DFT results

compound & symmetry & case & theory & distance between the Ge-Te neighbours that the load stretches most (at 0% shear strain) [Å] & distance between the Ge-Te neighbours that the load stretches most (at 1.4% shear strain) [Å] & distance between the Ge-Te neighbours that the load stretches most (at 3.5% shear strain) [Å] & distance between the Ge-Te neighbours that the load stretches most (at 5.2% shear strain) [Å] \\
\hline
germanium monotelluride & R3m, no. 160 & polar rhombohedral structure, shear along [-1101] on (11-20), other stresses fully relaxed & r²SCAN & 3.297 & 3.343 & 3.421 & 3.488 \\